Computed values

DFT (LDA) run on LaSc7 [P-6m2] finished: mean density of states in a window of roughly ±0.4 eV centred on E_F = 1.745 states/eV per atom
r2SCAN+D4 run on pyrite-type AuSb₂ finished: mean density of states in a window of roughly ±0.4 eV centred on E_F = 0.403 states/eV per atom
PBE+D3(BJ) run on hexagonal TiMoSe₄ [#187], neutral vacant Se site (next to 3 Ti), 24-atom cell finished: mean density of states in a window of roughly ±0.4 eV centred on E_F = 0.302 states/eV per atom
DFT (PBE) run on monoclinic BaSrSi₄ [#10], As replacing Si (site 1 of 2), 1 in 16 finished: mean density of states in a window of roughly ±0.4 eV centred on E_F = 0.311 states/eV per atom
DFT (PBEsol) run on hexagonal NbMoB₄ [#191] finished: mean density of states in a window of roughly ±0.4 eV centred on E_F = 0.383 states/eV per atom
DFT (PBE) run on orthorhombic W₃Mo₅ [#47] finished: mean density of states in a window of roughly ±0.4 eV centred on E_F = 0.582 states/eV per atom
rev-vdW-DF2 run on 2H-NbS₂, neutral N in an interstitial position, 24-atom cell (remark: doubtful) finished: mean density of states in a window of roughly ±0.4 eV centred on E_F = 0.477 states/eV per atom
r2SCAN+rVV10 run on Nb₂Te₃S, 2D sheet finished: mean density of states in a window of roughly ±0.4 eV centred on E_F = 0.617 states/eV per atom
DFT (r2SCAN) run on Ba2FeNbO6 [P4/mmm], F substituting for O (next to 1 Nb), 16.7% F finished: mean density of states in a window of roughly ±0.4 eV centred on E_F = 0.198 states/eV per atom, spin polarisation in the vicinity of the Fermi level = -60.51 %, net spin magnetisation per cell = 4.202 μ_B, maximum local spin moment = 3.600 μ_B
DFT (LDA) run on Zr2InC MAX phase [P63/mmc] finished: mean density of states in a window of roughly ±0.4 eV centred on E_F = 0.335 states/eV per atom
DFT (PBEsol) run on orthorhombic HfWTi₂O₈ [#35], neutral Hf-on-Ti antisite defect (site 1 of 2), 24-atom cell finished: mean density of states in a window of roughly ±0.4 eV centred on E_F = 0.395 states/eV per atom, spin polarisation in the vicinity of the Fermi level = 28.37 %, net spin magnetisation per cell = 1.897 μ_B, maximum local spin moment = 0.618 μ_B
DFT (r2SCAN) run on trigonal NbMoS₃Se [#156], Br replacing S (site 1 of 3), 1 in 12 (remark: doubtful: the cells may differ in a second way, such as a distortion that only some of them made, so their differences needn't come from the stated change) finished: mean density of states in a window of roughly ±0.4 eV centred on E_F = 0.441 states/eV per atom
DFT (PBEsol) run on orthorhombic Nb₂CuAl [#47], Zn replacing Cu, under +1% of biaxial strain in the (001) plane ({100} on the underlying tetragonal axes), 25% Zn finished: mean density of states in a window of roughly ±0.4 eV centred on E_F = 0.612 states/eV per atom
DFT (PBEsol) run on rhombohedral Si₂GeSn [#160], Sb replacing Sn, 1 in 7 (remark: doubtful) finished: mean density of states in a window of roughly ±0.4 eV centred on E_F = 0.175 states/eV per atom
DFT (r2SCAN) run on Fe7Mo6 [R-3m], V substituting for Mo (15-fold site), 16.7% V (remark: doubtful) finished: mean density of states in a window of roughly ±0.4 eV centred on E_F = 0.933 states/eV per atom, spin polarisation in the vicinity of the Fermi level = -4.01 %, net spin magnetisation per cell = 14.37 μ_B, maximum local spin moment = 2.745 μ_B
DFT (PBE) run on rhombohedral Co₂CrFe₃O₈ [#166] (remark: not the ground state) finished: mean density of states in a window of roughly ±0.4 eV centred on E_F = 0.644 states/eV per atom, spin polarisation in the vicinity of the Fermi level = -77.25 %, maximum local spin moment = 2.730 μ_B, formation energy referenced to the Fd3̄m phases of CoFe₂O₄ and CoCr₂O₄ = -0.512 meV/atom